Computed values

Crystal & Space group & Case & Theory & Remark & Result \\
\hline
TaKN2 (110) & I-42d & film 4.1 angstroms in thickness & DFT-PBEsol & - & ionization energy 3.74 eV \\
FeCsS2O8 & P-3 & - & revTPSS & not the ground state; doubtful: it includes the strain energy of another functional's geometry & formation enthalpy -1.46 eV atom⁻¹ \\
BiSnCuCo (11-20) & P3m1 & film 6.1 angstroms in thickness & DFT-r2SCAN & - & calculated band gap 0.00 eV \\
Zn3Ni2Pd2 & R-3m & - & TM & - & calculated band gap 0.00 eV \\
GdO2 & C2/m & - & DFT-r2SCAN & - & average volume per atom 13.5 Å³/atom \\
CrScO4 (110) & I4_1/amd & film 4.8 angstroms in thickness & DFT-HSE06 & - & electron affinity 4.89 eV \\
shcherbinaite (V2O5) & - & phosphorus-for-oxygen substitution (1-fold site), 1 out of 20 & DFT-r2SCAN & - & unit-cell edge length a 3.521 Å; b 12.17 Å; cell length c 4.359 Å; mean nearest-neighbor distance dNN of the dopant site 1.511 Å; relative variation of the volume per atom 4.669 % \\
Pb2SeTe (010) & C2/m & film 11.1 angstroms in thickness & DFT-HSE06 & - & mean NN distance 2.998 Å; vertical distance between the film's topmost and bottommost nuclei 9.245 Å; shortest interatomic distance 2.909 Å \\
IrCa2Sr (001) & Cmcm & film 18.4 angstroms in thickness & DFT-r2SCAN & - & surface energy 0.48 J/m² \\
AlLu2YN & P4/mmm & - & TPSS & - & R at 589 nm 56.31 %; index of refraction at 589 nm 3.857; Im(ñ) at 589 nm 3.424; index of refraction at 193 nm 1.153; Im(ñ) at 193 nm 1.672 \\
La2PtCu3Al4 & P-4m2 & - & DFT-HSE06 & - & density of states within about 0.4 eV of the Fermi energy 0.532 states/eV per atom \\
rock-salt NpN (001) & - & film 14.4 angstroms in thickness & DFT-r2SCAN & - & work function φ 2.26 eV \\
Bi2S2Te & R3m & - & rev-vdW-DF2 & - & formation enthalpy -0.40 eV atom⁻¹ \\
Cs2TaSI5 & I4mm & P substituting for S, 1 in 4 & rev-vdW-DF2 & - & net magnetic moment of the simulation cell (spin only) 1.001 Bohr magnetons; maximum local spin moment 0.173 Bohr magnetons \\
YPSe & Cm & - & DFT-HSE06 & - & calculated largest gap near EF 0.409 eV; calculated HOMO-LUMO gap 0.409 eV \\
SnPd2Te3Se3 & Cm & - & DFT-PBEsol & - & density of states within about 0.4 eV of the Fermi energy 0.469 states/eV per atom \\